Simulation summary

## a-InGaZnO (In:Ga:Zn = 2:1:1), Ga atom (with a share of the trapped electrons; neighbours O at 1.88, 2.01, 2.02 and 2.04 Å; nearest metal Ga at 2.64 Å; 1.94 Å from the defect) at an O vacancy with one H 2.1 Å away (charge -1; as H on metal; the missing O was bonded to 2 Ga and 1 Zn; the metals nearest to the vacant site are Ga at 1.6 Å, Zn at 1.9 Å, Ga at 1.9 Å, Ga at 2.7 Å and Zn at 3.4 Å)
r2SCAN results
remark: a learned potential made the glass; it may ionize in a larger cell; metals trap two of the electrons, and in HSE06 such forms are almost never as stable as charge +1
increase in s-electron count within the atomic sphere relative to the same atom without the defect: 0.06